Calculated properties

Formula	Case	Functional	Remark	Result
aluminum (100) surface, bare before adsorption, with 25.1 × 10¹⁴ O atoms/cm² adsorbed	1.27 nm² cell	r2SCAN+rVV10	a rebuilt layer, which a real surface needn't reach; from a provisional projection	baseline mean ICOHP per surviving Al–Al back bond, prior to modification, surface Al that goes on to bond 1 added O -1.68 eV; ICOHP_avg,after of retained Al–Al back bonds for surface Al coordinated by 1 added O -1.48 eV
initially clean AlN(10-10) after adsorption of 2.2 H atoms per nm²	0.93 nm² cell	r2SCAN+rVV10	from a provisional projection	initial-state average ICOHP of the back bonds to Al left unbroken, for surface N that gains 1 added H neighbors -6.81 eV; ⟨ICOHP⟩ of intact N–Al backbonds, after modification, surface N with 1 added H -5.39 eV